Computed values

formula; system; method; remark; Arrhenius activation energy of desorption of the gaseous product (250 °C) [eV]; log10 of the rate constant of desorption of the gaseous product in s⁻¹ (250 °C)
a-SiO2 slab with 4.1 surface OH per nm²; "reaction O-H* + RuCp2 → O-Ru(C5H5)* + CpH (RuCp2 = bis(cyclopentadienyl)ruthenium) at a full inhibitor layer of bis(dimethylamino)dimethylsilane (bound by SiMe2(NMe2)2 + H* → SiC4H12N* + C2H7N; 2.1 per nm²), surface cell area 1.45 nm², p = 10 Pa"; transition-state theory on HSE06-D3(BJ)//r2SCAN+rVV10; "not checked against measurements; one patch of a glass that a learned potential made; the separated products may be too high; the slab has a lower form; with estimated vibrations"; 0.90; 9.3
β-Si3N4(0001) with 6.0 × 10¹⁴ cm⁻² OH and 6.0 × 10¹⁴ cm⁻² NH; reaction OH* + Hacac → acac* + H2O (Hacac = acetylacetone (enol)), surface cell area 1.50 nm², p = 10 Pa; transition-state theory on optB88-vdW//r2SCAN+rVV10; "not checked against measurements; the slab has a lower form"; 0.32; 12.7